scission of surface-bound SiH3OH into surface-bound SiH3 and OH on Mo(321); RPBE//rev-vdW-DF2 (remark: it probably has a faster way to split); intrinsic activation energy of the surface step, from the adsorbed reactant: 0.53 eV; saddle-point energy with respect to the gaseous reactant: -1.14 eV
lone Pt atom on a substrate-free pristine 1T-HfSe2 single layer; rev-vdW-DF2 on r2SCAN+rVV10 geometries (remark: the same calculation in r2SCAN+rVV10 missed its lab check; may not be converged); Eb at the lowest-energy site, relative to the free atom (positive = bound): 4.70 eV; saddle-point energy for passing through, measured from the free-atom limit: -3.39 eV
gas-phase reaction Al(EtCp)(CH3)2 → Al(CH3)2 + EtCp; PBE0-D3(BJ) (remark: not checked against measurements); enthalpy of reaction at 298 K: 318.0 kJ/mol; entropy of reaction at 298 K and 1 bar: 186 J/(mol K)
diamond cubic Si (space group Fd-3m), interstitial C next to interstitial C, charge -1, C2h symmetry, local vibrational mode: the highest of 5, shared by the defect's C and C; DFT (r2SCAN); harmonic frequency: 1150 cm-1; vibrational wavenumber in the harmonic approximation using a cell with 64 sites and a single k point: 1166 cm-1; harmonic vibrational frequency with carbon-13 substituted for both of the defect's carbon-12 atoms: 1110 cm-1; harmonic LVM frequency ω with one ³⁰Si instead of ²⁸Si at a distance of 1.76 Å from the defect C atom: 1147 cm-1
single Ne atom on freestanding 1L h-BN with one V_B defect, at the penetration transition state; r2SCAN+rVV10; maximal single-atom displacement in the host sheet: 1.06 angstrom; host-sheet strain energy E_strain: 1.42 eV; net spin moment: 1 μ_B; size of the largest atomic moment that opposes the main one (in its PAW sphere): 0.66 μB; size of the largest atomic moment (in its PAW sphere): 0.66 μB
an isolated pair of neutral O and Ga atoms, lowest electronic state found, head-on collision, by centre-of-mass energy; scalar-relativistic MP2 (remark: not checked against measurements; less sure, as one determinant describes the pair poorly); classical turning point at 3000 eV: 0.2505 angstrom
InGaZnO4 (amorphous, low density, 5.53 g/cm³), In atom (neighbours O at 2.06, 2.10 and 2.16 Å; nearest metal In at 3.28 Å; 2.38 Å from the defect) with the most spin in its sphere at an O vacancy (charge +1; the missing O was bonded to 3 In and 1 Ga; nearest metals Ga at 2.2 Å, In at 2.3 Å, In at 2.4 Å, In at 2.8 Å and In at 3.0 Å); LAK on r2SCAN geometries (remark: a learned potential made the glass; this form is never the stable one in HSE06); spin-up minus spin-down s-electron count in the atomic PAW sphere: 0.176 electrons; p-orbital spin population in the atom's PAW sphere: 0.107 electrons; d contribution to the atomic spin moment inside the PAW sphere: -0.011 electrons
dissociation of an isolated CHClBrI molecule into CHClI and Br⁻ upon capture of a free electron; CCSD(T)//ωB97X-D3(BJ) (remark: not checked against measurements); thermodynamic threshold (T = 0 K): -0.78 eV
O dangling bond with a single Hf back neighbor near the interface of an amorphous HfO2 film on monolayer WS2, at a depth of 2.0 Å in amorphous HfO2 from interface 1; HSE06+D3(BJ) (remark: one site in one model; this method missed its lab check); CTL (+1/-1) referenced to the VBM of single-layer WS2: 0.44 eV; transition level below conduction band of monolayer WS2 (+1/-1): 1.63 eV; thermodynamic charge-state transition energy (+1/-1) measured from the valence band top of amorphous HfO2: 1.71 eV; conduction band minimum of amorphous HfO2 minus the (+1/-1) charge transition level: 3.84 eV
fluorinated silica glass (SiOF) at 7 at.% F (simulated as Si36F8O68), one H2O molecule, at the transition state in the bottleneck of one simulation cell, within a ring of 8 Si and 8 O, centered 2.32 Å from the nearest atom of the unperturbed glass, shortest contact H···O 1.85 Å; r2SCAN+rVV10 (remark: the glass is a bond-switching model); highest harmonic eigenfrequency of the guest with the glass immobilised: 3860 cm-1; 2nd largest harmonic wavenumber of the guest species with the host immobilized: 3740 cm-1; 3rd highest guest harmonic frequency in the frozen-host approximation: 1600 cm-1; ω_harm of the guest (4th highest mode, fixed host): 510 cm-1; ω_harm of the guest (5th highest mode, fixed host): 320 cm-1; ω_harm of the guest (6th highest mode, fixed host): 270 cm-1
In-Ga-Zn oxide (amorphous, 5:1:3 metal atomic ratio), In atom (bonded to 5 O; to 6 O without the defect; 3.20 Å from the defect) at interstitial H (charge -1; as a hydroxyl; nearest metals Zn at 2.6 Å, In at 2.8 Å, In at 2.9 Å, In at 3.1 Å and In at 3.1 Å); LAK on r2SCAN geometries (remark: such values missed their lab check, which had only other elements; a learned potential made the glass; metals trap two of the electrons, and in HSE06 such forms are almost never as stable as charge +1; includes a lasting rearrangement of the glass); ¹¹⁵In C_Q: -324 MHz
tetragonal WSi2 (space group I4/mmm), Ag in an interstitial position; DFT (r2SCAN) (remark: not checked against measurements; may not be converged with the cell's size); impurity formation energy of Ag with μ_Ag = E_bulk(Ag): 7.30 eV
(110) surface of MgF2, reaction Mg* + 2 F* + Hhfac(g) → Mg vacancy + MgF(hfac)(g) + HF(g) at a top Mg atom (originally bonded to 5 F), lateral cell area of 1.58 nm²; ωB97M-V//r2SCAN+rVV10 (remark: r2SCAN+rVV10 missed its lab check on which materials etch); overall ΔE per removed atom: 5.05 eV
amorphous In-Ga-Zn oxide (In:Ga:Zn = 10:1:1), In atom (bonded to 6 O; 2.64 Å from the defect) at interstitial H (charge +1; as a hydroxyl; nearest metals Ga at 2.4 Å, In at 2.6 Å, In at 2.9 Å, In at 3.1 Å and In at 3.3 Å); DFT (r2SCAN) (remark: such values missed their lab check, which had only other elements; a learned potential made the glass; includes a lasting rearrangement of the glass); ¹¹⁵In C_Q: -248 MHz; EFG tensor asymmetry: 0.85
scission of surface-bound HCOOH into surface-bound HCO and OH on Ru(0001); rev-vdW-DF2 (remark: this method missed its lab check); intrinsic activation energy of the surface step, from the adsorbed reactant: 0.26 eV; saddle-point energy with respect to the gaseous reactant: -0.58 eV
gaseous SiH3(NSi2H6), name: trisilylamine (TSA); CCSD(T)//ωB97X-D3(BJ) (remark: not checked against measurements); vertical IE: 9.86 eV; adiabatic ionization energy (AIE): 9.24 eV
R-stacked bilayer WSe2 sliding from the AbA BcB to the AbA CaC configuration, compressive normal stress of 4 GPa across the layers, letters run bottom to top, capital letters denote anions; DFT (LDA) (remark: not checked against measurements); monolayer 2D elastic constant C11: 133.7 N/m; monolayer 2D elastic constant C12: 23.4 N/m
Cd-doped orthorhombic Pbcn HfO2 with 6.25% of cation sites doped and charge-compensating O vacancies on 3.12% of O sites, fully relaxed Hf30Cd2O62 supercell, one special quasi-random structure; HSE06 on r2SCAN+rVV10 geometries (remark: not checked against measurements); calculated Eg (counting any defect levels): 4.49 eV
gaseous PO(OMe)2, name: dimethoxooxophosphorus; ωB97M-V//ωB97X-D3(BJ); change in cation energy upon geometry optimization from the neutral structure: -1.56 eV; energy of the optimised anion relative to the vertically formed anion: -1.05 eV
CsCl-type RuAl Σ3 (112)[1-10] symmetric tilt boundary with Al replacing Ru, areal solute density 4.59 atoms/nm²; r2SCAN + Landauer transport (remark: this method missed its lab check on pure metals' clean boundaries; the solute changed the boundary's structure; may not be converged); ΔγGB (specific resistance change from the clean GB): 1.26 fΩ m²; area-normalized resistance: 1.91 fΩ m²; electron reflection coefficient R (mean): 72.3 %; conductance per area from the Landauer formula: 0.3780 ×10¹⁵ S/m²
TiF4 on Si-terminated C54 TiSi2(111) with a preadsorbed titanium density of 17.6 × 10¹⁴ atoms/cm², simulation cell of 1.36 nm² in the surface plane; rev-vdW-DF2 (remark: this method missed its lab check on clean surfaces; the program warned about an electronic state); Ead (negative = bound): -4.59 eV
dissociation step Mo(NH)(OH)Cl2(ad) → Mo(OH)Cl2(ad) + NH(ad) on β-Mo2N(001) with mixed Mo/N termination; harmonic transition-state theory on rev-vdW-DF2 (remark: this method missed its lab check on barriers; the program warned about an electronic state); 200 °C forward rate constant, log10(k/s⁻¹): -2.0; 300 °C forward rate constant, log10(k/s⁻¹): 0.6; 400 °C forward rate constant, log10(k/s⁻¹): 2.4
isolated slab with 4 metal-atom layers built from bulk P42/nmc ZrO2 in the (110) orientation, indices based on a 3.6 × 3.6 × 5.2 Å unit cell, bare surfaces, symmetry preserved; one-shot HSE06 on r2SCAN+rVV10 orbitals and geometries (remark: not checked against measurements; keeps its phase only while its symmetry is held; the k-mesh can miss a band edge); mean ionization potential (IP) of the top and bottom surfaces: 8.11 eV; average electron affinity (EA) of the top and bottom surfaces: 3.41 eV; calculated Eg (counting any surface states): 4.70 eV
polar orthorhombic Hf0.5Zr0.5O2 with Ti substituting for 12.5% of the cations, cell and ions relaxed to zero stress, single Hf14Zr14Ti4O64 SQS cell, single-domain state, 1 along the long axis, 3 along P measured from the fluorite phase; DFT-PBEsol (remark: not checked against measurements; uncertain, as one strain is very soft); piezoelectric charge coefficient (d31): -9.6 pm/V; piezoelectric charge coefficient (d32): -2.8 pm/V; piezoelectric charge coefficient (d15): -7.6 pm/V; piezoelectric charge coefficient (d24): 9.1 pm/V